First-principles data

We ran PBEsol on Ti₈AlSb₂ (1 1 0) (C2/m) (film 11.8 angstroms in thickness) and found that its surface energy is 2.0 J/m^2.
We ran r²SCAN+rVV10 on LaNiRhSn₂ (1 0 0) (P4/nmm) (film 4.4 angstroms in thickness) and found that its surface energy is 1.3 J/m^2.
When Pd₂Te₃ (101̄0) (R3̄) (film 8.1 angstroms in thickness) is calculated with r2SCAN, the surface energy is 0.5 J/m^2.
We ran PBEsol on the (001) surface of Ti4Mo3 (C2/m) (10.4 Å film) and found that its surface energy is 2.7 J/m^2.
When CsAcS₂ (112̄0) (R3̄m) (film 11.1 angstroms in thickness) is calculated with HSEsol (remark: doubtful: it includes the strain energy of another functional's geometry), the surface energy is 0.6 J/m^2.
We ran LAK on ordered In₀.₈Ga₀.₂As (112̄0) (R3m) (film 6.4 angstroms in thickness) (remark: doubtful: it includes the strain energy of another functional's geometry) and found that its surface energy is 0.6 J/m^2.
When Ag₈Cu (0 1 0) (P1̄) (film 9.7 angstroms in thickness) is calculated with HSE06 (remark: doubtful: it includes the strain energy of another functional's geometry), the surface energy is 0.9 J/m^2.
We ran PET-MAD-S 1.6 (machine-learned potential) on Sr₂Ag₃In₆ (101̄0) (P6̄2m) (film 21.9 angstroms in thickness) and found that its surface energy is 0.7 J/m^2.
We ran HISS on PtAu (101̄0) (P6₃/mmc) (film 12.1 angstroms in thickness) (remark: doubtful: it includes the strain energy of another functional's geometry) and found that its surface energy is 1.2 J/m^2.
We ran PET-OMat-S (machine-learned potential) on Ba₃Pd₂Cu₂ (0 1 0) (C2/m) (film 10.9 angstroms in thickness) and found that its surface energy is 0.5 J/m^2.
We ran PBEsol on Cu₂GeS₂Se (0 1 0) (Imm2) (film 16.8 angstroms in thickness) and found that its surface energy is 0.4 J/m^2.
When TiSi (1 0 0) (Cmmm) (film 12.6 angstroms in thickness) is calculated with HSE06 (remark: doubtful: it includes the strain energy of another functional's geometry), the surface energy is 1.7 J/m^2.
When BaSr₂Zn (1 1 0) (P4/mmm) (film 8.4 angstroms in thickness) is calculated with PBEsol, the surface energy is 0.4 J/m^2.
When Ir₈Pd (0 0 1) (I4/mmm) (film 3.8 angstroms in thickness) is calculated with PBEsol, the surface energy is 3.1 J/m^2.
We ran PBEsol on Ta₂WB₂ (1 0 0) (P4/mbm) (film 18.2 angstroms in thickness) and found that its surface energy is 4.1 J/m^2.
We ran r2SCAN on YPd₄Sb₂ (0 0 1) (P4₂/mnm) (film 6.5 angstroms in thickness) and found that its surface energy is 1.2 J/m^2.
When YAuBi₂ (1 0 0) (P4/nmm) (film 9.2 angstroms in thickness) is calculated with optB86b-vdW (remark: doubtful: it includes the strain energy of another functional's geometry), the surface energy is 0.9 J/m^2.
We ran LAK on GaTaO₄ (1 1 0) (Pnc2) (film 8.5 angstroms in thickness) (remark: doubtful: it includes the strain energy of another functional's geometry) and found that its surface energy is 1.6 J/m^2.
We ran PBEsol on the (001) surface of Ti2Ta2Nb2C3 (C2/m) (7.2 Å film) and found that its surface energy is 2.7 J/m^2.
We ran HSE06 on V₇Co (1 0 0) (I4/mmm) (film 6.2 angstroms in thickness) (remark: doubtful: it includes the strain energy of another functional's geometry) and found that its surface energy is 3.0 J/m^2.
When the (010) surface of ZnO (Pbca) (9.6 Å film) is calculated with MACE-MPA-0 (machine-learned potential), the surface energy is 0.7 J/m^2.
We ran PBEsol+SOC on Zr₂MnCu (1 1 0) (P4/mmm) (film 4.5 angstroms in thickness) (remark: doubtful: it includes the strain energy of another functional's geometry) and found that its surface energy is 1.8 J/m^2.
When La₃Pd₂CuAl₃ (101̄0) (P6̄2m) (film 12.5 angstroms in thickness) is calculated with HSE06 (remark: doubtful: it includes the strain energy of another functional's geometry), the surface energy is 1.1 J/m^2.
We ran r2SCAN on CoNiAl₆ (112̄0) (R3m) (film 4.1 angstroms in thickness) and found that its surface energy is 1.3 J/m^2.